Simulation summary

| Formula | Theory | Remark | Result |
|---|---|---|---|
| I4/mmm In (101)/I-4 Ti3Ge (101) junction | r2SCAN+rVV10 | - | W_sep 2.45 J/m^2; shortest distance across the interface 2.72 Å; work function difference (In minus Ti3Ge) -0.0929 eV |
| Immm CsO (011)/Pm-3m SrTiO3 (100) junction, coincidence cell 2 | r2SCAN+rVV10 | - | W_sep 0.454 J/m^2; shortest distance across the interface 3.04 Å; interface dipole -2.12 eV |
| I4/mmm TiAl3 (101)/Pnma BaSi2O5 (100) junction | r2SCAN+rVV10 | this method failed a lab check: work of separation | W_sep 0.610 J/m^2 |
| P4/nmm ZrSiS (001)/Im-3m W (100) junction | r2SCAN+rVV10 | - | W_sep 2.59 J/m^2; shortest distance across the interface 2.33 Å; work function difference (ZrSiS minus W) 0.451 eV |